First-principles data

When Zr3TiN4 (R-3m) is calculated with DFT (r2SCAN), the elastic shear modulus is 164.1 GPa and the Young's modulus E is 408 GPa.
We ran DFT (r2SCAN) on Hf6Co8Be15 (Fm-3m) and found that its elastic shear modulus is 68 GPa and its Young's modulus E is 177 GPa.
We ran DFT (r2SCAN) on Mn₃Zn₅ (Cmmm) and found that its elastic shear modulus is 43 GPa and its Young's modulus E is 111 GPa.
We ran DFT (r2SCAN) on BaNi₂Si₂ (Cmcm) and found that its elastic shear modulus is 40 GPa and its Young's modulus E is 102 GPa.
We ran DFT (r2SCAN) on TaAu (P4/mmm) and found that its elastic shear modulus is 83 GPa and its Young's modulus E is 221 GPa.
We ran DFT (r2SCAN) on sodium fluoroberyllate (Na₂BeF₄) (P2₁/c) and found that its elastic shear modulus is 19 GPa and its Young's modulus E is 50 GPa.
We ran DFT (r2SCAN) on Fe₁₄GaTi (Cmmm) and found that its elastic shear modulus is 74 GPa and its Young's modulus E is 193 GPa.
When N₄ScZr₃ (Pm-3m) is calculated with DFT (r2SCAN), the elastic shear modulus is 170.4 GPa and the Young's modulus E is 418 GPa.
When AsOYZn (P4/nmm) is calculated with r2SCAN+rVV10, the elastic shear modulus is 43 GPa and the Young's modulus E is 110 GPa.
We ran r2SCAN+rVV10 on AlCuTe₄Zn₂ (I-42m) and found that its elastic shear modulus is 26 GPa and its Young's modulus E is 68 GPa.
When Ba3Ni6V2O8(AsO4)4 (P1) is calculated with DFT (r2SCAN), the elastic shear modulus is 45 GPa and the Young's modulus E is 111 GPa.
When gamma-AlLiO₄Si is calculated with DFT (r2SCAN), the elastic shear modulus is 43 GPa and the Young's modulus E is 104 GPa.